DFT results

[PBEsol] V2Ga, (110) surface slab, ~11 Å thick, outermost Ga replaced by Sn: E_vac − E_F = 4.61 eV
[HISS] Ti2V2GaS8 [Imm2]: magnetic moment per atom = 0.38 μB/atom
[r²SCAN] Mg3Zn5CdSe9 [P31m]: harmonic mean of the directional hole effective masses = 0.356 mₑ, energy of mixing ΔE_mix (reference states: MgCd2Se3 and MgZn2Se3, both in space group P3m1) = 1.695 meV/atom
[HSE06] B4P2AsSb [R3m], neutral As vacancy, 72-atom cell, from the pure elements (remark: doubtful: it includes the strain energy of another functional's geometry): ΔE_f = 6.21 eV